formula; symmetry; functional; maximum longitudinal piezoelectric stress coefficient [C/m²]; maximum longitudinal piezoelectric strain coefficient [pC/N]; g_33,max [mV m/N]; maximum shear piezoelectric coefficient [pC/N]; piezoelectric d coefficient for hydrostatic loading [pC/N]; maximum electromechanical coupling coefficient k_t² [%]
Cl₂NP; Pna2₁; r²SCAN+rVV10; 0.09; 5.7; 190.1; 6.3; 7.2; 1.7
FLi₄O₄P; P2₁; r²SCAN; 0.73; 8.1; 140.8; 10.5; 0.6; 7.7